Computed values

r2SCAN run on NiAl3 (Pnma, orthorhombic), Fe3C-type structure (c < a < b), (010)[001] shear, other stress components relaxed finished: volume strain ε_V under 1.4% applied shear strain = 0.0 %, volume strain ε_V under 3.5% applied shear strain = 0.0 %, volume strain ε_V under 7% applied shear strain = 0.2 %, volume strain ε_V under 10.5% applied shear strain = 0.6 %, volume strain ε_V under 14% applied shear strain = 1.1 %, volume strain ε_V under 15.8% applied shear strain = 1.4 %
r2SCAN run on TiAl (P4/mmm, tetragonal), L1_0, shear on (110) along [1-10] with the remaining stress components relaxed to zero (remark: run without spin, though a magnetic state lies lower at the highest stress) finished: volume strain ε_V under 21% applied shear strain = 0.3 %, volume strain ε_V under 22.5% applied shear strain = 0.3 %, volume strain ε_V under 24.5% applied shear strain = 0.4 %, volume strain ε_V under 28% applied shear strain = 0.5 %
r2SCAN run on AlN (P63mc, hexagonal), ordered substitutional alloy with Y occupying 1/4 of the Al sites, wurtzite, charge-neutral Al3YN4 cell, space group P3m1, Y occupying entire (0001) planes, (10-10)[-12-10] shear with all other stress components relaxed (remark: the cell distorts with no load, and only one orientation of that was followed; a plane has slipped, so the cell is no longer wurtzite) finished: volume strain ε_V under 21% applied shear strain = -0.7 %, volume strain ε_V under 24.5% applied shear strain = -1.4 %
r2SCAN run on InP (P63mc, hexagonal), wurtzite, uniaxial tension along [0001], all other stress components relaxed finished: volume change at 1% tensile strain = 0.6 %, volume change at 2.5% tensile strain = 1.5 %, volume change at 5% tensile strain = 3.0 %, volume change at 7.5% tensile strain = 4.7 %, volume change at 10% tensile strain = 6.5 %, volume change at 12.5% tensile strain = 8.5 %
r2SCAN run on GaSb (F-43m, cubic), constant hydrostatic P = −2 GPa, tension ∥ [100], other σ_ij relaxed, σ and ε referenced to the state under P alone finished: volume change at 1% tensile strain = 0.5 %, volume change at 2.5% tensile strain = 1.2 %, volume change at 5% tensile strain = 2.6 %, volume change at 7.5% tensile strain = 4.1 %, volume change at 10% tensile strain = 5.6 %, volume change at 12.5% tensile strain = 7.4 %
r2SCAN run on ZrN (Fm-3m, cubic), pure shear stress on the (111) plane in the [1-10] direction finished: volume strain ε_V under 21% applied shear strain = 3.2 %, volume strain ε_V under 24.5% applied shear strain = 4.5 %, volume strain ε_V under 28% applied shear strain = 5.9 %, volume strain ε_V under 31.5% applied shear strain = 7.7 %
r2SCAN run on Pt2Si (I4/mmm), in shear on (011) along [100], other stresses relaxed finished: volume strain ε_V under 1.4% applied shear strain = 0.0 %, volume strain ε_V under 3.5% applied shear strain = 0.1 %, volume strain ε_V under 5.2% applied shear strain = 0.2 %, volume strain ε_V under 6.1% applied shear strain = 0.3 %, volume strain ε_V under 7% applied shear strain = 0.3 %, volume strain ε_V under 7.9% applied shear strain = 0.4 %
r2SCAN run on CoAl (Pm-3m, cubic), uniaxial strain ε_zz, z ⊥ (110), ε_xx = ε_yy = ε_xy = 0 (remark: run without spin, though a magnetic state lies lower at the highest stress; past the first instability in r2SCAN) finished: volume change at 15% tensile strain = 15.0 %, volume change at 18% tensile strain = 18.0 %, volume change at 21% tensile strain = 21.0 %, volume change at 24% tensile strain = 24.0 %, volume change at 27% tensile strain = 27.0 %, volume change at 30% tensile strain = 30.0 %
r2SCAN run on Re (P63/mmc, hexagonal), under [2-1-10] uniaxial tensile stress (remark: in r2SCAN the structure is unstable, or nearly so, even before it's strained) finished: volume change at 1% tensile strain = 0.4 %, volume change at 2.5% tensile strain = 1.0 %, volume change at 5% tensile strain = 1.6 %, volume change at 7.5% tensile strain = 2.1 %
r2SCAN run on RuO2 (P42/mnm, tetragonal), rutile-type structure, shear on (010) along [001], other stresses relaxed (remark: run without spin, though a magnetic state lies lower at the highest stress; past the peak, where the crystal may have given way; past the first instability in r2SCAN) finished: volume strain ε_V under 27.6% applied shear strain = -2.0 %
r2SCAN run on MoSi2 (P6222, hexagonal), C40 structure, uniaxial tension along [10-10], all other stress components relaxed (remark: treated as a metal, though r2SCAN gives it a small gap) finished: volume change at 1% tensile strain = 0.6 %, volume change at 2.5% tensile strain = 1.6 %, volume change at 5% tensile strain = 3.2 %, volume change at 7.5% tensile strain = 4.7 %, volume change at 10% tensile strain = 6.2 %, volume change at 12.5% tensile strain = 7.6 %
r2SCAN run on Cu3Sn (Pmmn, orthorhombic), Strukturbericht D0_a, b < c < a setting, shearing along [010] on (001), other stresses held at zero finished: volume strain ε_V under 1.4% applied shear strain = 0.0 %, volume strain ε_V under 3.5% applied shear strain = 0.1 %, volume strain ε_V under 7% applied shear strain = 0.2 %, volume strain ε_V under 10.5% applied shear strain = 0.6 %, volume strain ε_V under 12.2% applied shear strain = 0.8 %, volume strain ε_V under 12.8% applied shear strain = 0.8 %
r2SCAN run on TaSi2 (P6222), C40 structure, in shear on (0001) along [01-10], other stresses relaxed finished: volume strain ε_V under 1.4% applied shear strain = 0.0 %, volume strain ε_V under 3.5% applied shear strain = 0.0 %, volume strain ε_V under 7% applied shear strain = 0.1 %, volume strain ε_V under 10.5% applied shear strain = 0.2 %, volume strain ε_V under 14% applied shear strain = 0.5 %, volume strain ε_V under 17.5% applied shear strain = 0.8 %
r2SCAN run on ZrO2 (Pca21), polar orthorhombic structure, axes b < c < a, in shear on (001) along [010], other stresses relaxed finished: volume strain ε_V under 1.4% applied shear strain = 0.0 %, volume strain ε_V under 3.5% applied shear strain = 0.1 %, volume strain ε_V under 5.2% applied shear strain = 0.1 %, volume strain ε_V under 6.1% applied shear strain = 0.1 %, volume strain ε_V under 7% applied shear strain = 0.2 %, volume strain ε_V under 8.8% applied shear strain = 0.3 %
r2SCAN run on Ru (P63/mmc, hexagonal), ordered substitutional alloy with Al occupying 1/16 of the Ru sites, charge-neutral Ru15Al cell with P-6m2 symmetry, under [0001] uniaxial tensile stress, remaining stresses zero (remark: run without spin, though a magnetic state lies lower at the highest stress) finished: volume change at 1% tensile strain = 0.5 %, volume change at 2.5% tensile strain = 1.3 %, volume change at 5% tensile strain = 2.7 %, volume change at 7.5% tensile strain = 4.3 %, volume change at 10% tensile strain = 5.7 %, volume change at 12.5% tensile strain = 7.1 %
r2SCAN run on Mo3Si (Pm-3n), Cr3Si-type structure, in tension along [110], other stresses relaxed finished: volume change at 15% tensile strain = 6.4 %, volume change at 17.5% tensile strain = 7.3 %